Calculated properties

| Compound | Space group | Functional | Effective mass of electrons [m_0] |
|---|---|---|---|
| C10H10Cl6IN2P | C2/m | rVV10 | 0.95 |